formula & space group & case & experiment & method & remark & result \\
\hline
Cr2Ir9Ni & P4/mmm & - & - & r2SCAN meta-GGA & doubtful & lattice constant a 3.796 Å; lattice constant c 11.39 Å \\
intermetallic Ti3RhZn2 & P4mm, #99 & Li substitutional on Zn (Li_Zn) (next to 1 Rh, 9 Ti and 4 Zn), 1/8 substitution & - & r2SCAN meta-GGA & - & lattice constant a 3.126 Å; lattice constant c 9.362 Å; mean distance from the doped site to its 14 nearest neighbours 2.901 Å; change in volume per atom 0.248 % \\
Cs3BAs2 & C2/c, #15 & - & Cs3BAs2 (monoclinic): density 3.929 g/cm³ (single crystal, X-ray density) & r2SCAN meta-GGA & - & lattice constant a 10.10 Å; lattice constant b 9.945 Å; lattice constant c 10.15 Å; density 3.883 g/cm³; mean distance to the nearest neighbour 2.690 Å; β of the conventional cell 110.3 ° \\
intermetallic YPt4GaAl2 & R-3m, #166 & Si substitutional on Ga (Si_Ga), 1/4 substitution & - & r2SCAN meta-GGA & - & lattice constant a 4.248 Å; lattice constant c 25.88 Å; mean distance from the doped site to its 8 nearest neighbours 2.513 Å; change in volume per atom -0.368 % \\
BiBO3 (bismuth orthoborate) & P2_1/c, #14 & P substitutional on O (P_O) (site 1 of 3), 1/24 substitution & - & HSE06 hybrid DFT & - & lattice constant a 6.908 Å; lattice constant b 5.116 Å; lattice constant c 8.389 Å; mean distance from the doped site to its nearest neighbour 1.919 Å; change in volume per atom 4.978 % \\
intermetallic TiCu2Al & Fm-3m, #225 & vanadium substitutional on Ti, 1/8 substitution & - & r2SCAN meta-GGA & - & lattice constant a 5.975 Å; mean distance from the doped site to its 8 nearest neighbours 2.603 Å; change in volume per atom -0.253 % \\
211 MAX phase Ta2AlC & - & Mg substitutional on Al (Mg_Al), 1/8 substitution & - & r2SCAN meta-GGA & - & lattice constant a 3.076 Å; lattice constant c 14.05 Å; mean distance from the doped site to its 12 nearest neighbours 2.991 Å; change in volume per atom 0.809 % \\
magnesium cadmium sulfide MgCd5S6 & P3m1, #156 & - & - & r2SCAN meta-GGA & - & lattice constant a 4.140 Å; lattice constant c 20.16 Å \\
CaF2-type cobalt disilicide & - & Ir substitutional on Si (Ir_Si), 1/32 substitution & - & r2SCAN meta-GGA & - & lattice constant a 5.327 Å; mean distance from the doped site to its 4 nearest neighbours 2.339 Å; change in volume per atom 0.693 % \\
YAg2Al & Fm-3m & Au substituting for Ag, 1 in 32 & - & r2SCAN meta-GGA & - & lattice constant a 6.803 Å; mean distance from the doped site to its 8 nearest neighbours 2.920 Å; change in volume per atom 0.009 % \\
beta-yttrium disilicate & C2/m, #12 & Hf substitutional on Y (Hf_Y), 1/6 substitution & - & r2SCAN meta-GGA & - & lattice constant a 6.885 Å; lattice constant b 9.027 Å; lattice constant c 4.644 Å; mean distance from the doped site to its 6 nearest neighbours 2.177 Å; change in volume per atom -1.593 % \\
intermetallic Pd4Au2Cu5 & C2/m, #12 & - & - & r2SCAN meta-GGA & - & lattice constant a 13.50 Å; lattice constant b 3.872 Å; lattice constant c 6.161 Å; density 12.33 g/cm³; mean distance to the nearest neighbour 2.639 Å; β of the conventional cell 108.0 ° \\
orthorhombic silver aluminate & - & Ni substitutional on Al (Ni_Al), 1/8 substitution & - & r2SCAN meta-GGA & - & lattice constant a 5.408 Å; lattice constant b 6.981 Å; lattice constant c 5.427 Å; mean distance from the doped site to its 4 nearest neighbours 1.848 Å; change in volume per atom 0.612 % \\
MgPb3Se2Te2 & R3m, #160 & - & - & r2SCAN meta-GGA & - & lattice constant a 4.372 Å; lattice constant c 43.39 Å \\
Ge9Si5 & Cm, #8 & - & - & r2SCAN meta-GGA & - & lattice constant a 17.20 Å; lattice constant b 3.947 Å; lattice constant c 9.668 Å \\
Sr4CaAl9 & R-3m & Ga substituting for Al (site 1 of 3), 3.7% Ga & - & r2SCAN meta-GGA & - & lattice constant a 5.803 Å; lattice constant c 35.66 Å; mean distance from the doped site to its 6 nearest neighbours 2.924 Å; change in volume per atom -0.327 % \\